{"compound": "perovskite-type RbNbO3", "space_group": "Amm2", "method": "HSE06", "HSE06 cost of alternation between chains (X) [eV/Å²]": 1.02, "X-point cost of antiphase displacements within a chain from HSE06 [eV/Å²]": 44.5, "minimum tilt stiffness calculated with HSE06 [eV/Å² for each anion that moves]": 3.1}